Calculations on O interstitial defect in amorphous InGaZnO4, cooling rate = 270 K/ps (where, in charge state 0, a peroxide bond joins an O lying 1.94 and 1.98 Å from two Zn atoms to an O lying 1.93 Å from Zn and 2.15 Å from In) with DFT-HSE06 (remark: a learned potential made the glass; not checked against measurements, and a related check on crystals missed; a single hole may be bound too weakly; one site in one model) yield an effective correlation energy U of -0.08 eV.